Simulation summary

[transition-state theory on CCSD(T)//PBE0-D3(BJ)] gas-phase reaction CoI2 + H2 → CoHI + HI (remark: not checked against measurements; the saddle lies below the separated products; spin-orbit coupling is treated only roughly; the program warned about an electronic state; oxidative addition wasn't searched): decadic logarithm of the rate per molecule (s⁻¹) at T = 200 °C with 100 Pa of the co-reactant = -9.3, decadic logarithm of the rate per molecule (s⁻¹) at T = 300 °C with 100 Pa of the co-reactant = -6.6, decadic logarithm of the rate per molecule (s⁻¹) at T = 400 °C with 100 Pa of the co-reactant = -4.7